First-principles data

Formula  Method  In-Br distance (new bond, first product) [Å]  Mayer bond order between the newly bonded In and Br atoms in the first product  Hirshfeld charge of In in the first product [e]  d(H–C) of the new bond in the second product [Å]  Mayer bond index for the H-C bond formed in the second product
protolysis of CpIn by HBr in the gas phase, giving InBr and cyclopentadiene  ωB97X-D3(BJ)  2.53  0.94  0.34  1.11  0.92